| crystal | symmetry | case | theory | RPBE molecular adsorption energy of N<sub>2</sub> [eV] |
|---|---|---|---|---|
| (110) LiMgPdSn-type TiFeCoAl surface | - | - | RPBE | -1.29 |
| (113) Sc<sub>2</sub>NiGa<sub>8</sub> surface | No. 123 | - | RPBE | -0.25 |
| (001) CaIrAl<sub>4</sub>Si<sub>2</sub> surface | No. 123 | - | RPBE | -0.16 |
| Ti4CH3 | R-3m | (0001) surface | RPBE | -3.28 |
| DyGa3 | Pm-3m | (211) surface | RPBE | -0.31 |
| (101) Y<sub>11</sub>Ge<sub>10</sub> surface | No. 139 | - | RPBE | -1.37 |
| NbGaGe | Fdd2 | (110) surface | RPBE | -0.42 |
| (010) Hf<sub>3</sub>BN<sub>2</sub> surface | No. 71 | - | RPBE | -0.21 |
| (210) cubic V<sub>3</sub>Si surface | - | - | RPBE | -2.32 |
| HoNbGe | P4/nmm | (001) surface | RPBE | -0.64 |
| (001) HfTi<sub>4</sub>N<sub>4</sub> surface | No. 87 | - | RPBE | -1.18 |
| (100) antiperovskite Pr<sub>3</sub>InN surface | No. 221 | - | RPBE | -1.32 |
| ScPdP | Pnma | (001) surface | RPBE | -0.25 |
| (107) Pr<sub>3</sub>Ni<sub>4</sub>Ga<sub>4</sub> surface | No. 71 | - | RPBE | -0.41 |
| (10-13) LaPd<sub>2</sub>In surface | No. 194 | - | RPBE | -0.25 |
| (11-21) C40 NbGe<sub>2</sub> surface | - | - | RPBE | -0.57 |